ScFeGe2 (Pbam, #55) by r2SCAN => shear modulus 74 GPa, Young's modulus 180 GPa
Ag7Cd (Fm-3m, #225) by r2SCAN => shear modulus 16 GPa, Young's modulus 46 GPa
Zr2Sb3 (R-3) by r2SCAN => shear modulus 16 GPa, Young's modulus 42 GPa
Cu2ZnGeTe4 (I-42m) by r2SCAN+rVV10 => shear modulus 26 GPa, Young's modulus 69 GPa
Ni5SbTe2 (I4/mmm, #139) by r2SCAN+rVV10 => shear modulus 32 GPa, Young's modulus 79 GPa
Ti3PdC2 (P6_3/mmc, #194) by r2SCAN => shear modulus 79 GPa, Young's modulus 209 GPa
Mn6Co5Ge (Pmmm, #47) by r2SCAN => shear modulus 102 GPa, Young's modulus 253 GPa
ScMn2Ga5 (I4/mmm, #139) by r2SCAN => shear modulus 64 GPa, Young's modulus 155 GPa
Cu5GeP (P4/mmm, #123) by r2SCAN => shear modulus 51 GPa, Young's modulus 137 GPa
Sr3Zn4Al2 (C2/m, #12) by r2SCAN => shear modulus 21 GPa, Young's modulus 54 GPa
Sc3HfN4 (Pm-3m, #221) by r2SCAN => shear modulus 184 GPa, Young's modulus 438 GPa
Y4Ga2O (I4/mmm, #139) by r2SCAN => shear modulus 52 GPa, Young's modulus 127 GPa
protactinium carbide (PaC) (Fm-3m, #225) by PBEsol => shear modulus 82 GPa, Young's modulus 215 GPa
V3Mo2Ru (Cmmm, #65) by r2SCAN => shear modulus 102 GPa, Young's modulus 268 GPa
Th2Zn17-type Y2Fe17 by r2SCAN => shear modulus 73 GPa, Young's modulus 186 GPa
Hf3Te2 (I4/mmm, #139) by r2SCAN+D4 => shear modulus 34 GPa, Young's modulus 83 GPa
K2GeSe3 (P-1, #2) by r2SCAN => shear modulus 8 GPa, Young's modulus 20 GPa
Sc2PbS (R3m, #160) by r2SCAN => shear modulus 44 GPa, Young's modulus 111 GPa
Y4NiS3 (P2/c, #13) by r2SCAN => shear modulus 47 GPa, Young's modulus 119 GPa
Y2GaN3 (C2/c, #15) by r2SCAN => shear modulus 78 GPa, Young's modulus 197 GPa
ordered Hf0.25Ti0.75O2 (P-1, #2) by r2SCAN => shear modulus 70 GPa, Young's modulus 182 GPa
BaPt (Cmcm) by r2SCAN => shear modulus 18 GPa, Young's modulus 48 GPa
K2BaO2 (P-3m1, #164) by r2SCAN => shear modulus 19 GPa, Young's modulus 49 GPa
AlCrO3 (R-3, #148) by r2SCAN+U => shear modulus 141 GPa, Young's modulus 355 GPa
GdRhTe (Pnma) by r2SCAN => shear modulus 27 GPa, Young's modulus 72 GPa
Pt2ZnGa2 (P-3m1, #164) by r2SCAN+rVV10 => shear modulus 49 GPa, Young's modulus 134 GPa
SmMnSbO (P4/nmm, #129) by r2SCAN => shear modulus 37 GPa, Young's modulus 93 GPa
Y3MgAl (Cmcm, #63) by PBEsol => shear modulus 36 GPa, Young's modulus 87 GPa
TmTaOs2 (P4/mmm, #123) by r2SCAN => shear modulus 112 GPa, Young's modulus 285 GPa
La5Ge5Si2 (C2/m, #12) by r2SCAN => shear modulus 37 GPa, Young's modulus 93 GPa
Pb2La4I3 (P-3m1) by r2SCAN+rVV10 => shear modulus 15 GPa, Young's modulus 37 GPa
Y4GeSe3 (I4/mmm) by r2SCAN => shear modulus 50 GPa, Young's modulus 125 GPa